DFT results

Q: What does r2SCAN give for Lu2Au2In intermetallic (space group P4/mbm)?
A: The number of electrons in occupied 5d states per Lu atom is 2.2, the centre of gravity of the occupied Lu 5d states with respect to the Fermi energy is -2.94 eV, the number of electrons in occupied 4f states per Lu atom is 14, the centre of gravity of the occupied Lu 4f states with respect to the Fermi energy is -5.29 eV, the number of electrons in occupied 5d states per Au atom is 9.5 and the centre of gravity of the occupied Au 5d states with respect to the Fermi energy is -5.35 eV.

Q: What does r2SCAN give for Ag2CuGeS4 (space group Pmn2_1)?
A: The number of electrons in occupied 4d states per Ag atom is 9.8, the centre of gravity of the occupied Ag 4d states with respect to the Fermi energy is -3.41 eV, the number of electrons in occupied 3d states per Cu atom is 9.6, the centre of gravity of the occupied Cu 3d states with respect to the Fermi energy is -1.97 eV, the number of electrons in occupied 4s states per Ge atom is 1.2 and the centre of gravity of the occupied Ge 4s states with respect to the Fermi energy is -10.42 eV.